compound & theory & remark & ΔE_rxn (species adsorbed separately) [eV] \\
\hline
C2H5(ads) → CH3(ads) + CH2(ads) on IrSi(011) with Si termination, axes b < a < c & optB88-vdW//rev-vdW-DF2 & not checked against measurements & 0.22 \\
surface reaction TiHN(ads) → TiN(ads) + H(ads) on TiN(100) with mixed N/Ti termination & RPBE//rev-vdW-DF2 & this method puts whole depositions too far uphill & 0.99 \\
CH3C(CH3)OH* → CH3C(CH3)O* + H* on Co(0001) & optB88-vdW//rev-vdW-DF2 & not checked against measurements & -0.78 \\
Mo(110) surface reaction step MoOCl4(s) + BH2(s) → MoOCl3(s) + BH2Cl(s), with (s) denoting an adsorbed surface species & rev-vdW-DF2 & this method puts whole depositions too far uphill & -0.14 \\
surface reaction Al(N(CH3)2)2Br(ads) → Al(N(CH3)2)2(ads) + Br(ads) on Al3Ti(110) with Al termination & RPBE//rev-vdW-DF2 & this method puts whole depositions too far uphill & 0.04 \\
reaction MoBr* → Mo* + Br* on Mo/N-terminated β-Mo2N(001) & optB88-vdW//rev-vdW-DF2 & this method puts whole depositions too far uphill & 0.20 \\
loss of one H atom from adsorbed AlH(CH3)2 to the surface, forming Al(CH3)2* and H*, on Al-terminated CuAl2(001) (θ phase) & RPBE//rev-vdW-DF2 & this method puts whole depositions too far uphill & 0.51 \\
elementary step CH3OH* → CH3O* + H* at the Al/Rh-terminated (110) surface of RhAl & rev-vdW-DF2 & not checked against measurements & -0.70 \\